DFT results

When HfFe$_{2}$Ni$_{3}$ intermetallic (Imm2) is calculated with rVV10, the D(E) averaged from about 0.4 eV below to about 0.4 eV above E$_{F}$ is 0.999 states/eV per atom, the spin polarization around the Fermi energy is -46.38 % and the largest local spin magnetic moment μ$_{spin}$ is 2.151 μB.
We ran GAM on the neptunium silicide NpSi$_{3}$ (P4/mmm) and found that its D(E) averaged from about 0.4 eV below to about 0.4 eV above E$_{F}$ is 1.073 states/eV per atom and its largest local spin magnetic moment μ$_{spin}$ is 2.990 μB.
When NbPtS$_{3}$Se (Pm) is calculated with r2SCAN+D3(BJ), the D(E) averaged from about 0.4 eV below to about 0.4 eV above E$_{F}$ is 0.429 states/eV per atom.
We ran optB88-vdW on Ba$_{8}$Sb$_{5}$Te (I$\bar{4}$) and found that its D(E) averaged from about 0.4 eV below to about 0.4 eV above E$_{F}$ is 0.724 states/eV per atom.